Crystal & Space group & Case & Method & Remark & Result \\
\hline
aqueous conversion of [In(C10H13N2O8)(H2O)] (capped trigonal prismatic, singlet, ligand bound by 2 amine N and 4 carboxyl O, protonated at carboxyl O) to [In(C10H13N2O8)(H2O)2] (capped octahedral, singlet, ligand bound by 2 amine N and 3 carboxyl O, protonated at carboxyl O) & - & balanced by liquid water; ligand, in any protonation state: ethylenediaminetetraacetate & LC-ωPBE-D3(BJ)/SMD//B3LYP-D4 with no outer waters & not checked against measurements & standard free energy change ΔG° at 25 °C 21.1 kJ/mol \\
amorphous In-Zn-O with In:Zn = 1:1 & - & O atom (neighbours Zn at 1.94 Å (which has 4 O), Zn at 2.04 Å (4 O), In at 2.17 Å (6 O), In at 2.45 Å (4 O); 3.85 Å from the defect) at an O vacancy (charge 0; the missing O was bonded to 1 In and 2 Zn; nearest metals Zn at 1.7 Å, In at 1.8 Å, Zn at 2.3 Å, Zn at 3.4 Å and Zn at 3.5 Å) & r²SCAN & not checked against measurements; a learned potential made the glass; the structure isn't a minimum in HSE06; with the core hole its sign may differ & initial-state O 1s core-level binding energy shift relative to the O average in the defect-free film -0.28 eV; initial-state O 1s core-level binding energy shift relative to the same atom in the defect-free structure -0.38 eV \\
gaseous BHI2 & - & name: diiodoborane & binary-encounter-Bethe (BEB) theory on G0W0 levels//ωB97X-D3(BJ) & not checked against measurements & incident electron energy at maximum ionization cross section 55 eV \\
amorphous In-Ga oxide (In:Ga = 1:5) & - & O atom (bonded to 2 In and 2 Ga; 3.05 Å from the defect) at interstitial H (charge -1; as a hydroxyl; nearest metals Ga at 2.4 Å, Ga at 2.7 Å, In at 2.7 Å, Ga at 2.8 Å and In at 3.2 Å) & LAK on r2SCAN geometries & such values missed their lab check; a learned potential made the glass; it may ionize in a larger cell; metals trap two of the electrons, and in HSE06 such forms are almost never as stable as charge +1 & ¹⁷O QCC (C_Q) 2.79 MHz \\
A-type La2O3 & - & Zr-on-La substitution next to interstitial H (Zr(La)–H(i)), charge 0, C1 but nearly Cs symmetry, local vibrational mode: the 3rd highest of 5 & r²SCAN & the structure may be metastable in r2SCAN & ν_harm 818 cm-1; harmonic vibrational frequency (70-site supercell, single k-point) 806 cm-1; harmonic wavenumber with deuterium substituted for the hydrogen atom of the defect 621 cm-1 \\
P substituting for Si at the coincidence interface of C54 TiSi2(001) with Ta-terminated WC-type TaN(0001) & - & one solute atom per 1.38 nm², matched at 7:19 surface cells, rotated by 4.2°, TaN strained by -1.2% and -1.8%, with a the shortest axis and c the longest & r²SCAN & this method missed its lab check; an idealized interface, with no sites tried inside the TaN; the host has moments that may be an artifact; the conductor would break within itself first & free-surface minus interface segregation energy per solute atom (Rice-Wang, negative = embrittling), with the solute on the TaN fracture surface -0.88 eV; segregation-induced change in W_sep per unit area (solute staying on the TaN fracture surface) -0.10 J m-2 \\
amorphous InGaZnO_x (In/Ga/Zn molar ratio 5/1/3) & - & In atom (bonded to 5 O; to 6 O without the defect; 3.08 Å from the defect) at interstitial H (charge +1; as a hydroxyl; nearest metals Zn at 2.3 Å, Zn at 2.4 Å, Zn at 2.6 Å, In at 2.8 Å and Zn at 3.0 Å) & LAK on r2SCAN geometries & such values missed their lab check, which had only other elements; a learned potential made the glass & ¹¹⁵In NMR quadrupolar coupling parameter C_Q -229 MHz \\
monoclinic HfO2 & #14 & Lu-on-Hf substitution next to a Si-on-Hf substitution (LuHf–SiHf), in the q = -1 charge state & r²SCAN & such values missed their lab check, which had only other elements & Hf 4f E_B(defective) − E_B(pristine) in the initial-state picture for an atom 3.8 Å from the defect centre -0.54 eV; Hf 4f E_B(defective) − E_B(pristine) in the initial-state picture for an atom 4.3 Å from the defect centre -0.40 eV; Hf 4f E_B(defective) − E_B(pristine) in the initial-state picture for an atom 4.5 Å from the defect centre -0.24 eV; Hf 4f E_B(defective) − E_B(pristine) in the initial-state picture for an atom 4.9 Å from the defect centre -0.53 eV \\
amorphous InGaZnO_x (In/Ga/Zn molar ratio 1/1/4) & - & Zn atom (bonded to 4 O; 3.47 Å from the defect) at an O vacancy holding one H (charge +1; as H on metal; the missing O was bonded to 2 Ga and 2 Zn; nearest metals Ga at 1.8 Å, Ga at 1.9 Å, Zn at 2.5 Å, Zn at 2.7 Å and Zn at 3.3 Å) & HSE06 on r2SCAN geometries & such values missed their lab check; a learned potential made the glass; includes a lasting rearrangement of the glass & C_Q(⁶⁷Zn) -7.0 MHz \\
zinc blende GeSi & - & interstitial Pt (Pt(i)), ordered model, charge q = 0, n_def = 1×10²⁰ cm⁻³ & PBEsol (partly with r2SCAN force constants) + T-matrix and Boltzmann transport & the same calculation in r2SCAN missed its lab check; may not be converged in the phonon mesh; from a small supercell, whose images affect the defect strongly; the real, disordered material conducts heat much less well; rough, as an atom is too loosely held to be harmonic & κ_lat(200 K) 34.3 W/m-K; κ_lat(400 K) 22.1 W/m-K; κ_lat(600 K) 17.2 W/m-K \\
Ge & - & substitutional Ti dopant (TiGe) & DD-RSH-CAM & - & Ti off-site displacement, q = 0 0.23 Å; Ti off-site displacement, q = -1 0.21 Å \\
pristine Ru(0001) slab & - & band of the antisymmetric C-H stretch of CH3 bonded to three Ru (one mode per cell) at the reacting site after the step AlMe2(OiPr) → AlMe(OiPr)* + Me*, supercell cross-section 1.0 nm² & r2SCAN+rVV10 & not checked against measurements; the product may have lower forms & integrated IR absorption intensity per cell, polarised along the surface normal 0.0 km/mol \\